First-principles data

| crystal | symmetry | functional | result |
|---|---|---|---|
| C13H11N3O7 | P21, No. 4 | r²SCAN+rVV10 | formation energy from the elements -0.26 eV atom⁻¹ |
| Sc3Pd2CuIn3 | P-62m, No. 189 | r2SCAN meta-GGA | G-modulus 47.9 GPa; modulus of elasticity 125 GPa; ν 0.30; crystallographic density D_x 7.38 g cm⁻³; bulk modulus B 102 GPa; universal anisotropy index A^U 0.38 |
| Ba2AcNpO6 | P21/c, No. 14 | r2SCAN meta-GGA | volume per atom 18.1 Å^3/atom |
| C14H11ClN2OS | P-1, No. 2 | r²SCAN+rVV10 shifted to the HSE06 gap | zero-frequency electronic refractive index 1.89; ε_∞ 3.58; refractive index at 589 nm 1.98; optical birefringence (λ → ∞) 0.504; birefringence at 589 nm 0.605; Abbe number 12 |